Relaxed structures from a DFT study of Ni3Si (Pm-3m); L12 structure, in tension along [100]

They can include metastable forms, forms that only their symmetry keeps from distorting, and reference structures, such as a clean host or a free molecule. Many lattices were held, and may come from another functional.

The crystal (Ni3Si), relaxed in r2SCAN with its tensile strain held at 1% and its other strains free:
{"group": "P4/mmm", "cell": {"a": 3.451, "c": 3.497}, "sites": [["Ni", "1c", 0.5, 0.5, 0], ["Ni", "2e", 0, 0.5, 0.5], ["Si", "1a", 0, 0, 0]]}

The crystal (Ni3Si), relaxed in r2SCAN with its tensile strain held at 2.5% and its other strains free:
{"group": "P4/mmm", "cell": {"a": 3.435, "c": 3.549}, "sites": [["Ni", "1c", 0.5, 0.5, 0], ["Ni", "2e", 0, 0.5, 0.5], ["Si", "1a", 0, 0, 0]]}

The crystal (Ni3Si), relaxed in r2SCAN with its tensile strain held at 5% and its other strains free:
{"group": "P4/mmm", "cell": {"a": 3.412, "c": 3.636}, "sites": [["Ni", "1c", 0.5, 0.5, 0], ["Ni", "2e", 0, 0.5, 0.5], ["Si", "1a", 0, 0, 0]]}

The crystal (Ni3Si), relaxed in r2SCAN with its tensile strain held at 7.5% and its other strains free:
{"group": "P4/mmm", "cell": {"a": 3.392, "c": 3.722}, "sites": [["Ni", "1c", 0.5, 0.5, 0], ["Ni", "2e", 0, 0.5, 0.5], ["Si", "1a", 0, 0, 0]]}

The crystal (Ni3Si), relaxed in r2SCAN with its tensile strain held at 10% and its other strains free:
{"group": "P4/mmm", "cell": {"a": 3.376, "c": 3.809}, "sites": [["Ni", "1c", 0.5, 0.5, 0], ["Ni", "2e", 0, 0.5, 0.5], ["Si", "1a", 0, 0, 0]]}

The crystal (Ni3Si), relaxed in r2SCAN with its tensile strain held at 12.5% and its other strains free:
{"group": "P4/mmm", "cell": {"a": 3.361, "c": 3.895}, "sites": [["Ni", "1c", 0.5, 0.5, 0], ["Ni", "2e", 0, 0.5, 0.5], ["Si", "1a", 0, 0, 0]]}

The crystal (Ni3Si), relaxed in r2SCAN with its tensile strain held at 15% and its other strains free:
{"group": "P4/mmm", "cell": {"a": 3.347, "c": 3.982}, "sites": [["Ni", "1c", 0.5, 0.5, 0], ["Ni", "2e", 0, 0.5, 0.5], ["Si", "1a", 0, 0, 0]]}

The crystal (Ni3Si), relaxed in r2SCAN with its tensile strain held at 17.5% and its other strains free:
{"group": "P4/mmm", "cell": {"a": 3.336, "c": 4.068}, "sites": [["Ni", "1c", 0.5, 0.5, 0], ["Ni", "2e", 0, 0.5, 0.5], ["Si", "1a", 0, 0, 0]]}

The crystal (Ni3Si), relaxed in r2SCAN with its tensile strain held at 20% and its other strains free:
{"group": "P4/mmm", "cell": {"a": 3.324, "c": 4.155}, "sites": [["Ni", "1c", 0.5, 0.5, 0], ["Ni", "2e", 0, 0.5, 0.5], ["Si", "1a", 0, 0, 0]]}

The crystal (Ni3Si), relaxed in r2SCAN with its tensile strain held at 22.5% and its other strains free:
{"group": "P4/mmm", "cell": {"a": 3.313, "c": 4.242}, "sites": [["Ni", "1c", 0.5, 0.5, 0], ["Ni", "2e", 0, 0.5, 0.5], ["Si", "1a", 0, 0, 0]]}

The crystal (Ni3Si), relaxed in r2SCAN with its tensile strain held at 25% and its other strains free:
{"group": "P4/mmm", "cell": {"a": 3.305, "c": 4.328}, "sites": [["Ni", "1c", 0.5, 0.5, 0], ["Ni", "2e", 0, 0.5, 0.5], ["Si", "1a", 0, 0, 0]]}

The crystal (Ni3Si), relaxed in r2SCAN with its tensile strain held at 27.5% and its other strains free:
{"group": "P4/mmm", "cell": {"a": 3.293, "c": 4.415}, "sites": [["Ni", "1c", 0.5, 0.5, 0], ["Ni", "2e", 0, 0.5, 0.5], ["Si", "1a", 0, 0, 0]]}

The crystal (Ni3Si), relaxed in r2SCAN with its tensile strain held at 32.5% and its other strains free:
{"group": "P4/mmm", "cell": {"a": 3.276, "c": 4.588}, "sites": [["Ni", "1c", 0.5, 0.5, 0], ["Ni", "2e", 0, 0.5, 0.5], ["Si", "1a", 0, 0, 0]]}

The crystal (Ni3Si), relaxed in r2SCAN with its tensile strain held at 35% and its other strains free:
{"group": "P4/mmm", "cell": {"a": 3.268, "c": 4.674}, "sites": [["Ni", "1c", 0.5, 0.5, 0], ["Ni", "2e", 0, 0.5, 0.5], ["Si", "1a", 0, 0, 0]]}

The crystal (Ni3Si), relaxed in r2SCAN with its tensile strain held at 30% and its other strains free:
{"group": "P4/mmm", "cell": {"a": 3.285, "c": 4.501}, "sites": [["Ni", "1c", 0.5, 0.5, 0], ["Ni", "2e", 0, 0.5, 0.5], ["Si", "1a", 0, 0, 0]]}

The crystal (Ni3Si), relaxed in PBEsol with its tensile strain held at 1% and its other strains free:
{"group": "P4/mmm", "cell": {"a": 3.452, "c": 3.498}, "sites": [["Ni", "1c", 0.5, 0.5, 0], ["Ni", "2e", 0, 0.5, 0.5], ["Si", "1a", 0, 0, 0]]}

The crystal (Ni3Si), relaxed in PBEsol with its tensile strain held at 2.5% and its other strains free:
{"group": "P4/mmm", "cell": {"a": 3.436, "c": 3.55}, "sites": [["Ni", "1c", 0.5, 0.5, 0], ["Ni", "2e", 0, 0.5, 0.5], ["Si", "1a", 0, 0, 0]]}

The crystal (Ni3Si), relaxed in PBEsol with its tensile strain held at 5% and its other strains free:
{"group": "P4/mmm", "cell": {"a": 3.412, "c": 3.636}, "sites": [["Ni", "1c", 0.5, 0.5, 0], ["Ni", "2e", 0, 0.5, 0.5], ["Si", "1a", 0, 0, 0]]}

The crystal (Ni3Si), relaxed in PBEsol with its tensile strain held at 7.5% and its other strains free:
{"group": "P4/mmm", "cell": {"a": 3.393, "c": 3.723}, "sites": [["Ni", "1c", 0.5, 0.5, 0], ["Ni", "2e", 0, 0.5, 0.5], ["Si", "1a", 0, 0, 0]]}

The crystal (Ni3Si), relaxed in PBEsol with its tensile strain held at 10% and its other strains free:
{"group": "P4/mmm", "cell": {"a": 3.376, "c": 3.81}, "sites": [["Ni", "1c", 0.5, 0.5, 0], ["Ni", "2e", 0, 0.5, 0.5], ["Si", "1a", 0, 0, 0]]}

The crystal (Ni3Si), relaxed in PBEsol with its tensile strain held at 12.5% and its other strains free:
{"group": "P4/mmm", "cell": {"a": 3.361, "c": 3.896}, "sites": [["Ni", "1c", 0.5, 0.5, 0], ["Ni", "2e", 0, 0.5, 0.5], ["Si", "1a", 0, 0, 0]]}

The crystal (Ni3Si), relaxed in PBEsol with its tensile strain held at 15% and its other strains free:
{"group": "P4/mmm", "cell": {"a": 3.347, "c": 3.983}, "sites": [["Ni", "1c", 0.5, 0.5, 0], ["Ni", "2e", 0, 0.5, 0.5], ["Si", "1a", 0, 0, 0]]}

The crystal (Ni3Si), relaxed in PBEsol with its tensile strain held at 17.5% and its other strains free:
{"group": "P4/mmm", "cell": {"a": 3.334, "c": 4.069}, "sites": [["Ni", "1c", 0.5, 0.5, 0], ["Ni", "2e", 0, 0.5, 0.5], ["Si", "1a", 0, 0, 0]]}

The crystal (Ni3Si), relaxed in PBEsol with its tensile strain held at 20% and its other strains free:
{"group": "P4/mmm", "cell": {"a": 3.323, "c": 4.156}, "sites": [["Ni", "1c", 0.5, 0.5, 0], ["Ni", "2e", 0, 0.5, 0.5], ["Si", "1a", 0, 0, 0]]}

The crystal (Ni3Si), relaxed in PBEsol with its tensile strain held at 22.5% and its other strains free:
{"group": "P4/mmm", "cell": {"a": 3.313, "c": 4.243}, "sites": [["Ni", "1c", 0.5, 0.5, 0], ["Ni", "2e", 0, 0.5, 0.5], ["Si", "1a", 0, 0, 0]]}

The crystal (Ni3Si), relaxed in PBEsol with its tensile strain held at 25% and its other strains free:
{"group": "P4/mmm", "cell": {"a": 3.302, "c": 4.329}, "sites": [["Ni", "1c", 0.5, 0.5, 0], ["Ni", "2e", 0, 0.5, 0.5], ["Si", "1a", 0, 0, 0]]}

The crystal (Ni3Si), relaxed in PBEsol with its tensile strain held at 27.5% and its other strains free:
{"group": "P4/mmm", "cell": {"a": 3.293, "c": 4.416}, "sites": [["Ni", "1c", 0.5, 0.5, 0], ["Ni", "2e", 0, 0.5, 0.5], ["Si", "1a", 0, 0, 0]]}

The crystal (Ni3Si), relaxed in PBEsol with its tensile strain held at 32.5% and its other strains free:
{"group": "P4/mmm", "cell": {"a": 3.275, "c": 4.589}, "sites": [["Ni", "1c", 0.5, 0.5, 0], ["Ni", "2e", 0, 0.5, 0.5], ["Si", "1a", 0, 0, 0]]}

The crystal (Ni3Si), relaxed in PBEsol with its tensile strain held at 35% and its other strains free:
{"group": "P4/mmm", "cell": {"a": 3.266, "c": 4.676}, "sites": [["Ni", "1c", 0.5, 0.5, 0], ["Ni", "2e", 0, 0.5, 0.5], ["Si", "1a", 0, 0, 0]]}

The crystal (Ni3Si), relaxed in PBEsol with its tensile strain held at 37.5% and its other strains free:
{"group": "P4/mmm", "cell": {"a": 3.258, "c": 4.762}, "sites": [["Ni", "1c", 0.5, 0.5, 0], ["Ni", "2e", 0, 0.5, 0.5], ["Si", "1a", 0, 0, 0]]}

The crystal (Ni3Si), relaxed in PBEsol with its tensile strain held at 30% and its other strains free:
{"group": "P4/mmm", "cell": {"a": 3.283, "c": 4.502}, "sites": [["Ni", "1c", 0.5, 0.5, 0], ["Ni", "2e", 0, 0.5, 0.5], ["Si", "1a", 0, 0, 0]]}

The crystal (Ni3Si), relaxed in RPBE with its tensile strain held at 1% and its other strains free:
{"group": "P4/mmm", "cell": {"a": 3.522, "c": 3.569}, "sites": [["Ni", "1c", 0.5, 0.5, 0], ["Ni", "2e", 0, 0.5, 0.5], ["Si", "1a", 0, 0, 0]]}

The crystal (Ni3Si), relaxed in RPBE with its tensile strain held at 2.5% and its other strains free:
{"group": "P4/mmm", "cell": {"a": 3.506, "c": 3.622}, "sites": [["Ni", "1c", 0.5, 0.5, 0], ["Ni", "2e", 0, 0.5, 0.5], ["Si", "1a", 0, 0, 0]]}

The crystal (Ni3Si), relaxed in RPBE with its tensile strain held at 5% and its other strains free:
{"group": "P4/mmm", "cell": {"a": 3.482, "c": 3.71}, "sites": [["Ni", "1c", 0.5, 0.5, 0], ["Ni", "2e", 0, 0.5, 0.5], ["Si", "1a", 0, 0, 0]]}

The crystal (Ni3Si), relaxed in RPBE with its tensile strain held at 7.5% and its other strains free:
{"group": "P4/mmm", "cell": {"a": 3.462, "c": 3.799}, "sites": [["Ni", "1c", 0.5, 0.5, 0], ["Ni", "2e", 0, 0.5, 0.5], ["Si", "1a", 0, 0, 0]]}

The crystal (Ni3Si), relaxed in RPBE with its tensile strain held at 10% and its other strains free:
{"group": "P4/mmm", "cell": {"a": 3.446, "c": 3.887}, "sites": [["Ni", "1c", 0.5, 0.5, 0], ["Ni", "2e", 0, 0.5, 0.5], ["Si", "1a", 0, 0, 0]]}

The crystal (Ni3Si), relaxed in RPBE with its tensile strain held at 12.5% and its other strains free:
{"group": "P4/mmm", "cell": {"a": 3.431, "c": 3.975}, "sites": [["Ni", "1c", 0.5, 0.5, 0], ["Ni", "2e", 0, 0.5, 0.5], ["Si", "1a", 0, 0, 0]]}

The crystal (Ni3Si), relaxed in RPBE with its tensile strain held at 15% and its other strains free:
{"group": "P4/mmm", "cell": {"a": 3.419, "c": 4.064}, "sites": [["Ni", "1c", 0.5, 0.5, 0], ["Ni", "2e", 0, 0.5, 0.5], ["Si", "1a", 0, 0, 0]]}

The crystal (Ni3Si), relaxed in RPBE with its tensile strain held at 17.5% and its other strains free:
{"group": "P4/mmm", "cell": {"a": 3.405, "c": 4.152}, "sites": [["Ni", "1c", 0.5, 0.5, 0], ["Ni", "2e", 0, 0.5, 0.5], ["Si", "1a", 0, 0, 0]]}

The crystal (Ni3Si), relaxed in RPBE with its tensile strain held at 20% and its other strains free:
{"group": "P4/mmm", "cell": {"a": 3.396, "c": 4.24}, "sites": [["Ni", "1c", 0.5, 0.5, 0], ["Ni", "2e", 0, 0.5, 0.5], ["Si", "1a", 0, 0, 0]]}

The crystal (Ni3Si), relaxed in RPBE with its tensile strain held at 22.5% and its other strains free:
{"group": "P4/mmm", "cell": {"a": 3.384, "c": 4.329}, "sites": [["Ni", "1c", 0.5, 0.5, 0], ["Ni", "2e", 0, 0.5, 0.5], ["Si", "1a", 0, 0, 0]]}

The crystal (Ni3Si), relaxed in RPBE with its tensile strain held at 25% and its other strains free:
{"group": "P4/mmm", "cell": {"a": 3.375, "c": 4.417}, "sites": [["Ni", "1c", 0.5, 0.5, 0], ["Ni", "2e", 0, 0.5, 0.5], ["Si", "1a", 0, 0, 0]]}

The crystal (Ni3Si), relaxed in RPBE with its tensile strain held at 27.5% and its other strains free:
{"group": "P4/mmm", "cell": {"a": 3.365, "c": 4.505}, "sites": [["Ni", "1c", 0.5, 0.5, 0], ["Ni", "2e", 0, 0.5, 0.5], ["Si", "1a", 0, 0, 0]]}

The crystal (Ni3Si), relaxed in RPBE with its tensile strain held at 32.5% and its other strains free:
{"group": "P4/mmm", "cell": {"a": 3.347, "c": 4.682}, "sites": [["Ni", "1c", 0.5, 0.5, 0], ["Ni", "2e", 0, 0.5, 0.5], ["Si", "1a", 0, 0, 0]]}

The crystal (Ni3Si), relaxed in RPBE with its tensile strain held at 35% and its other strains free:
{"group": "P4/mmm", "cell": {"a": 3.341, "c": 4.77}, "sites": [["Ni", "1c", 0.5, 0.5, 0], ["Ni", "2e", 0, 0.5, 0.5], ["Si", "1a", 0, 0, 0]]}

The crystal (Ni3Si), relaxed in RPBE with its tensile strain held at 37.5% and its other strains free:
{"group": "P4/mmm", "cell": {"a": 3.331, "c": 4.859}, "sites": [["Ni", "1c", 0.5, 0.5, 0], ["Ni", "2e", 0, 0.5, 0.5], ["Si", "1a", 0, 0, 0]]}

The crystal (Ni3Si), relaxed in RPBE with its tensile strain held at 30% and its other strains free:
{"group": "P4/mmm", "cell": {"a": 3.357, "c": 4.594}, "sites": [["Ni", "1c", 0.5, 0.5, 0], ["Ni", "2e", 0, 0.5, 0.5], ["Si", "1a", 0, 0, 0]]}
